First-principles data

r2SCAN+rVV10 run on melt-quenched amorphous indium tin zinc tungsten oxide (Sn/(In+Sn+Zn+W) = 0.23, Zn/(In+Sn+Zn+W) = 0.23, W/(In+Sn+Zn+W) = 0.14) (remark: a learned potential made the glass) finished: electronic dielectric constant = 4.18, static dielectric constant = 15.7
r2SCAN+rVV10 run on amorphous Si75La11Mg8K6 oxide (remark: a learned potential made the glass) finished: electronic dielectric constant = 2.47, static dielectric constant = 6.83
r2SCAN+rVV10 run on melt-quenched amorphous tantalum gallium titanium niobium oxide (Ga/(Ta+Ga+Ti+Nb) = 0.19, Ti/(Ta+Ga+Ti+Nb) = 0.16, Nb/(Ta+Ga+Ti+Nb) = 0.07) (remark: a learned potential made the glass) finished: electronic dielectric constant = 4.39, static dielectric constant = 19.4
r2SCAN+rVV10 run on melt-quenched amorphous SiLaON (29.3 at.% Si, 6.9 at.% La, 53.6 at.% O and 10.2 at.% N) (remark: a learned potential made the glass) finished: electronic dielectric constant = 2.82, static dielectric constant = 8.40
r2SCAN+rVV10 run on melt-quenched amorphous silicon potassium germanium oxide (K/(Si+K+Ge) = 0.3, Ge/(Si+K+Ge) = 0.2) (remark: a learned potential made the glass; the cells have voids) finished: electronic dielectric constant = 2.31, static dielectric constant = 5.70
r2SCAN+rVV10 run on melt-quenched amorphous hafnium strontium aluminum zirconium oxide (Sr/(Hf+Sr+Al+Zr) = 0.29, Al/(Hf+Sr+Al+Zr) = 0.07, Zr/(Hf+Sr+Al+Zr) = 0.06) (remark: a learned potential made the glass) finished: electronic dielectric constant = 3.81, static dielectric constant = 16.2
r2SCAN+rVV10 run on melt-quenched amorphous lanthanum zirconium oxide (La0.79Zr0.21O1.605) (remark: a learned potential made the glass) finished: electronic dielectric constant = 4.29, static dielectric constant = 25.5
r2SCAN+rVV10 run on melt-quenched amorphous Te-Se-Sb-Ge (31 at.% Se, 19 at.% Sb and 12 at.% Ge, balance Te) (remark: a learned potential made the glass) finished: electronic dielectric constant = 12.8, static dielectric constant = 33.0
r2SCAN+rVV10 run on melt-quenched amorphous tantalum yttrium oxide (Ta0.78Y0.22O2.28) (remark: a learned potential made the glass) finished: electronic dielectric constant = 4.38, static dielectric constant = 20.5
r2SCAN+rVV10 run on melt-quenched amorphous Se-Ge-S (33 at.% Ge and 30 at.% S, balance Se) (remark: a learned potential made the glass) finished: electronic dielectric constant = 5.54, static dielectric constant = 7.95
r2SCAN+rVV10 run on melt-quenched amorphous HfAlON (35.2 at.% Hf, 3.9 at.% Al, 30.5 at.% O and 30.5 at.% N) (remark: a learned potential made the glass) finished: electronic dielectric constant = 5.84, static dielectric constant = 25.1
r2SCAN+rVV10 run on an amorphous solid of 15.0% Ga, 20.0% Ge, 65.0% Se by atoms (remark: a learned potential made the glass) finished: electronic dielectric constant = 6.42, static dielectric constant = 9.73
r2SCAN+rVV10 run on melt-quenched amorphous tin gallium silicon oxide (Ga/(Sn+Ga+Si) = 0.2, Si/(Sn+Ga+Si) = 0.16) (remark: a learned potential made the glass) finished: electronic dielectric constant = 3.76, static dielectric constant = 12.2
r2SCAN+rVV10 run on amorphous Si70Al30 oxynitride with 26% N (remark: a learned potential made the glass) finished: electronic dielectric constant = 2.81, static dielectric constant = 6.13
r2SCAN+rVV10 run on melt-quenched amorphous Si0.311C0.689:H (39 at.% H, ρ = 1.984 g/cm³) (remark: a learned potential made the glass) finished: electronic dielectric constant = 4.66, static dielectric constant = 5.95
r2SCAN+rVV10 run on amorphous Si40Se52Te8 (remark: a learned potential made the glass) finished: electronic dielectric constant = 5.34, static dielectric constant = 7.18
r2SCAN+rVV10 run on melt-quenched amorphous SiAlZrON (32.1 at.% Si, 4.9 at.% Al, 3.7 at.% Zr, 20.2 at.% O and 39.2 at.% N) (remark: a learned potential made the glass) finished: electronic dielectric constant = 3.81, static dielectric constant = 8.91
r2SCAN+rVV10 run on amorphous Si33H28N28C11 at 2.725 g/cm³ (remark: a learned potential made the glass) finished: electronic dielectric constant = 4.75, static dielectric constant = 9.45
r2SCAN+rVV10 run on amorphous Hf54Si24La11Ti11 oxide (remark: a learned potential made the glass) finished: electronic dielectric constant = 3.82, static dielectric constant = 15.5
r2SCAN+rVV10 run on melt-quenched amorphous SiLaAlON (27.9 at.% Si, 8.5 at.% La, 4 at.% Al, 29.8 at.% O and 29.8 at.% N) (remark: a learned potential made the glass) finished: electronic dielectric constant = 3.68, static dielectric constant = 11.6
r2SCAN+rVV10 run on amorphous Si78Zr22 oxynitride with 29% N (remark: a learned potential made the glass) finished: electronic dielectric constant = 3.28, static dielectric constant = 8.55
r2SCAN+rVV10 run on amorphous Nb51Ti27La22 oxide (remark: a learned potential made the glass) finished: electronic dielectric constant = 4.70, static dielectric constant = 26.6
r2SCAN+rVV10 run on melt-quenched amorphous tantalum aluminum zirconium oxide (Al/(Ta+Al+Zr) = 0.31, Zr/(Ta+Al+Zr) = 0.18) (remark: a learned potential made the glass) finished: electronic dielectric constant = 3.94, static dielectric constant = 15.6
r2SCAN+rVV10 run on amorphous Ti51Bi40Nb9 oxide (remark: a learned potential made the glass) finished: electronic dielectric constant = 5.54, static dielectric constant = 37.9